{"formula": "Ga3Al3In2N2As6", "sg": "C2, no. 5", "xc": "PBE", "excess enthalpy over a mechanical mixture of Pmm2 InGa3NAs3 and Pmm2 InAl3NAs3 [meV per atom]": 2.189}